{"formula": "H2O adsorbed on silicon (100)-(2×1) with one NH2 and one H on every dimer, the NH2 groups lined up on the same side of the row", "case": "coverage 0.85 per nm², intact", "xc": "RPA@PBEsol//r2SCAN+rVV10", "remark": "not checked against measurements", "adsorption energy (negative if bound) [eV]": -0.40}